Calculated properties

crystal & system & theory & remark & result \\
\hline
amorphous Ga-Zn oxide (Ga:Zn = 5:1) & O atom (of a hydroxyl; neighbours Ga at 1.87 Å (which has 4 O), Ga at 2.19 Å (5 O); H at 0.972 Å; 0.97 Å from the defect) at interstitial H (charge +1; as a hydroxyl; nearest metals Ga at 2.3 Å, Ga at 2.8 Å, Ga at 2.9 Å, Zn at 2.9 Å and Ga at 3.1 Å) & HSE06 ΔSCF on r2SCAN geometries & a learned potential made the glass; without the cell's charged background, about 0.2 eV higher per unit of positive charge & O 1s core-level binding energy shift relative to the O average in the defect-free film 1.41 eV \\
amorphous ternary oxide containing gallium and zinc in a mole ratio of 1 to 5 & O atom (bonded to 4 Zn; 3.65 Å from the defect) at interstitial H (charge +1; as a hydroxyl; nearest metals Zn at 2.5 Å, Zn at 2.6 Å, Zn at 2.6 Å, Zn at 2.7 Å and Zn at 2.7 Å) & r²SCAN & such values missed their lab check; a learned potential made the glass; includes a lasting rearrangement of the glass & ¹⁷O quadrupolar coupling constant C_Q -2.35 MHz; quadrupole asymmetry parameter η 0.68 \\
diamond cubic elemental silicon & substitutional Pt dopant neighboring the C interstitial (Pt$_{\mathrm{Si}}$–C$_{\mathrm{i}}$), net spin 1 μB at charge +1 and 0 μB at charge 0, in a metastable form at charge +1 & HISS & the same atoms are lower as another defect; the spin is unsure; such values missed their lab check & E$_{rel}$ (q = +1, from the q = 0 geometry) 0.14 eV; Huang–Rhys factor S for relaxation in charge state +1 from the geometry of charge state 0 6.4; energy of the effective phonon mode at charge +1, 1D configuration coordinate for the +1/0 transition 21 meV; E$_{rel}$ (q = 0, from the q = +1 geometry) 0.14 eV; Huang–Rhys factor S for relaxation in charge state 0 from the geometry of charge state +1 6.3; energy of the effective phonon mode at charge 0, 1D configuration coordinate for the +1/0 transition 21 meV \\
c-ZrO$_2$ (111) slab in vacuum (Fm-3m, 5 cation layers) & with 2 H2O taken up on each face per 45 Å² cell & r2SCAN+rVV10 & not checked against measurements; the film left that phase as it relaxed, and what it became depends on the search; sensitive to the arrangement of H & abs(E$_{vac}$(top face) − E$_{vac}$(bottom face)) 0.00 eV \\
(CH$_3$)$_3$CNH$_2$ adsorbed on Mo(110) already carrying 10.7 NH adsorbates per square nanometre & 1.12 nm² cell & optB88-vdW//rev-vdW-DF2 & the same calculation in rev-vdW-DF2 missed its lab check on clean surfaces & adsorption energy E$_{ads}$ (negative = bound) -0.75 eV; shift in adsorption energy vs. the clean surface (positive if weaker) 0.65 eV \\
adsorbate-free InSb(110) & reaction Sb(CH3)3(g) → Sb(CH3)2* + CH3* (dissociative adsorption; Sb(CH3)2 goes to the Sb atom and CH3 to the In atom) at two bonded surface atoms (bare In and bare Sb), 1.80 nm² cell & transition-state theory on HSE06-D3(BJ)//r2SCAN+rVV10 & r2SCAN+rVV10 missed its lab check on barriers & lg(r/s⁻¹) per free surface site, gas → TS, 1 Torr, 300 °C -6.1; lg(r/s⁻¹) per free surface site, gas → TS, 1 Torr, 400 °C -5.1; lg(r/s⁻¹) per free surface site, gas → TS, 1 Torr, 500 °C -4.4; lg(k/s⁻¹), adsorbed state → TS, at 300 °C -4.5; lg(k/s⁻¹), adsorbed state → TS, at 400 °C -2.0; lg(k/s⁻¹), adsorbed state → TS, at 500 °C -0.2 \\
bilayer of GaSe-type Ga2SeTe (Se-Ga-Ga-Te from the bottom) on ZrSe2 in AbC CbbC stacking & sites lettered from the bottom, anions in capitals, strained to a common lattice & LDA & not checked against measurements; rough, as the gap is nearly or fully closed & energy relative to AbC AccA stacking 73.40 meV per unit cell; distance from the top atomic plane of the lower layer to the bottom atomic plane of the upper layer 3.609 angstrom; ΔV (top vacuum − bottom vacuum) 540.9 mV \\
α-cristobalite SiO$_2$(101) with a single-silanol density of 4.9 nm⁻² & reaction O-SiH3* + Me2NNH2 → O-SiH2(NHNMe2)* + H2 (co-reactant's ligand exchange; following O-H* + SiH3(NiPr2) → O-SiH3* + HNiPr2; the grafted Si is bonded to one O of the surface), 1.63 nm² cell & HSE06-D3(BJ)//r2SCAN+rVV10 with a CCSD(T) cluster correction & r2SCAN+rVV10 missed its lab check on barriers & forward barrier from the adsorbed state 1.71 eV; E(TS) − E(separated reactants) 0.77 eV; reverse barrier from the adsorbed products 1.72 eV \\
tetragonal germanium(IV) oxide & Ge-site Pd (PdGe), charge 0, atom: O with 2 Ge at 1.86 to 1.89 Å and 1 Pd at 1.96 Å, 2.0 Å from the defect & PBEsol ΔSCF on r2SCAN geometries & such values missed their lab check & O 1s core-level shift relative to the perfect crystal -0.15 eV \\
HfO$_2$/SiO$_2$/Si$_{0.75}$Ge$_{0.25}$(001) (channel strained to Si) & Si atom (bonded to 3 O at 1.59 to 1.90 Å and 1 Si at 2.35 Å; bonded to the added O; at the Si0.75Ge0.25/SiO2 interface at the channel's upper face) at a Si dangling bond (backed by one Ge, one O and one Si) with added O (charge +1; 0.2 Å into the Si0.75Ge0.25 from the Si0.75Ge0.25/SiO2 interface at the channel's upper face) in a stack & PBEsol ΔSCF on HSE06 geometries & atoms' shifts narrowly missed their lab check; one small model of the interface; the alloy is an ordered stand-in; the defect has rebonded away from its first site; the frozen core made Si's shifts 12% too large in test molecules & E$_B$(Si 2p, with defect) − E$_B$(Si 2p, same atom without defect) 1.73 eV; ΔE$_B$^initial(Si 2p) vs. the same atom without the defect 1.59 eV; final-state contribution to the Si 2p core-level shift relative to the same atom without the defect 0.14 eV \\
4H-carborundum & C-site B neighboring Si-site Be (BC–BeSi), 4H polytype, charge 0, spin 1/2, on the hexagonal site of Si and the quasi-cubic site of C, about Cs symmetry & DD-PBE0 on HSE06 geometries & this charge is never the stable one; probably depends on the cell's size & summed spin population Σρ(B) 0.13 electrons; summed spin population Σρ(Be) 0.01 electrons; summed spin population Σρ(C) 0.77 electrons; summed spin population Σρ(Si) 0.09 electrons \\
CHF$_2$ on Rh(100) & - & optB88-vdW//rev-vdW-DF2 & the same calculation in rev-vdW-DF2 missed its lab check & ΔE$_{form}$ with HF, CH$_4$ and H$_2$ gases as the energy reference 1.59 eV \\